First-principles data

* Al7Ag2Y3 (R-3m): r2SCAN shear modulus 63.0 GPa, Young's modulus 154 GPa, Poisson ratio 0.22, density 4.80 g/cm³, hydrostatic bulk modulus 91.9 GPa, universal anisotropy index 0.03
* PdIr2Zr3 (Cmmm): r2SCAN reflectance (450 nm) 38 %, reflectance (550 nm) 49 %, reflectance (633 nm) 61 %, reflectance (650 nm) 62 %